baddeleyite-type hafnium oxide, sulfur incorporated on the oxygen sublattice, O site (3 × Hf, 2.04–2.14 Å), q = 0 by r2SCAN meta-GGA (remark: such values missed their lab check, which had only other elements; the frozen core may make Hf's shifts 10 to 20% too large) → mean initial-state Hf 4f binding energy shift of 2 atoms at 2.4 Å from the defect centre, relative to the pristine crystal -0.09 eV, Hf 4f binding energy shift relative to defect-free bulk in the initial-state approximation (single atom 2.5 Å from the defect centre) 0.10 eV, Hf 4f binding energy shift relative to defect-free bulk in the initial-state approximation (single atom 3.0 Å from the defect centre) 0.07 eV, Hf 4f binding energy shift relative to defect-free bulk in the initial-state approximation (single atom 3.2 Å from the defect centre) 0.08 eV, Hf 4f binding energy shift relative to defect-free bulk in the initial-state approximation (single atom 3.4 Å from the defect centre) 0.14 eV
ordered Hf0.5Zr0.5O2 (Pc, no. 7), carbon incorporated on the oxygen sublattice neighboring hydrogen in an interstitial position, polar orthorhombic polymorph, (001) planes occupied alternately by hafnium and zirconium, defect of net charge -3 at the oxygen position 2.13 to 2.25 Å from 2 Hf and 2.13 to 2.26 Å from 2 Zr by r2SCAN meta-GGA (remark: such values missed their lab check, which had only other elements; the frozen core may make Hf's shifts 10 to 20% too large) → Hf 4f binding energy shift relative to defect-free bulk in the initial-state approximation (single atom 1.6 Å from the defect centre) -1.04 eV, Hf 4f binding energy shift relative to defect-free bulk in the initial-state approximation (single atom 2.0 Å from the defect centre) -0.88 eV, Hf 4f binding energy shift relative to defect-free bulk in the initial-state approximation (single atom 3.3 Å from the defect centre) -0.14 eV